DFT results

crystal & symmetry & system & theory & remark & result \\
\hline
intermetallic Au$_7$Ni$_2$ & P$\bar{3}$1m, no. 162 & - & HSE06 & - & energy of formation 0.1 eV per atom \\
ordered Ta$_{0.5}$Nb$_{0.5}$N & P$\bar{3}$m1, no. 164 & biaxial ε$_∥$ = +1.5%, (11$\bar{2}$0) plane & r2SCAN & - & calculated band gap 0.0 eV \\
intermetallic CoIn$_2$ & Fddd, no. 70 & under 10 GPa pressure & LDA & - & calculated band gap 0.0 eV \\
copper gallium aluminum telluride CuGa$_4$AlTe$_8$ & P$\bar{4}$2m, no. 111 & - & LDA & doubtful: the gap is so narrow that the bands may be inverted & mean electron mass 0.07 electron masses \\